## SrZnO2 (R-3m), (11-20) surface, 3.8 Å film
DFT-r2SCAN results
VBM depth below vacuum: 5.38 eV

## Ca<sub>2</sub>SrTe<sub>3</sub>(001) surface (Immm), 13.6 Å thin film
r²SCAN+D3(BJ) results
VBM depth below vacuum: 4.59 eV

## Pt5Se9Te (Cm), sheet, 2 layers
r²SCAN+D3(BJ) results
remark: doubtful
VBM depth below vacuum: 5.26 eV

## ZnCd<sub>5</sub>S<sub>2</sub>Se<sub>4</sub>(10-10) surface (P31m), 6.3 Å thin film
DFT-HSE06 results
VBM depth below vacuum: 6.38 eV

## Tl<sub>2</sub>O<sub>2</sub>ClBr (Pmm2), 2D sheet, 2-layer-thick film
PBEsol+D3 results
remark: doubtful
VBM depth below vacuum: 7.22 eV

## RhKTe<sub>2</sub>(10-10) surface (P-3m1), 10.6 Å thin film
r²SCAN+D3(BJ) results
VBM depth below vacuum: 4.18 eV

## YHSe2 (P21/m), sheet, 2 layers
rVV10 results
VBM depth below vacuum: 5.98 eV

## SnZrSe<sub>4</sub> (Imm2), 2D sheet, 1 ML
DFT-r2SCAN results
remark: doubtful
VBM depth below vacuum: 5.69 eV